1. simple cubic germanium(111) surface (space group Pm-3m), film 9.2 angstroms in thickness: PBEsol density of states within about 0.2 eV of the Fermi energy 0.690 states/eV per atom
2. bcc elemental iron(001) surface (space group Im-3m), film 7.1 angstroms in thickness: PBE density of states within about 0.2 eV of the Fermi energy 1.095 states/eV per atom, spin polarization near the Fermi level -42.45 %, largest local magnetic moment (spin contribution) 2.924 μB
3. beta-cobalt metal(001) surface, film 10.4 angstroms in thickness: WC density of states within about 0.2 eV of the Fermi energy 1.125 states/eV per atom, spin polarization near the Fermi level -73.32 %, largest local magnetic moment (spin contribution) 1.851 μB
4. IrCoSi2, (001) thin film, thickness ~9 Å, Pt replacing the outermost Ir atoms: WC density of states within about 0.2 eV of the Fermi energy 0.430 states/eV per atom
5. tungsten(IV) telluride (space group Pmn21), atomically thin sheet, 2 layers thick: rev-vdW-DF2 density of states within about 0.2 eV of the Fermi energy 0.183 states/eV per atom
6. WMoSi4 (space group P4/mmm), (110) surface, 6.8 Å film: LDA density of states within about 0.2 eV of the Fermi energy 0.618 states/eV per atom
7. PtPdGe2 (space group P21/m), (010) surface, 5.5 Å film: PBEsol density of states within about 0.2 eV of the Fermi energy 0.464 states/eV per atom
8. MnNi4(110) surface (space group I4/mmm), film 6.9 angstroms in thickness: PBEsol (remark: doubtful) density of states within about 0.2 eV of the Fermi energy 2.010 states/eV per atom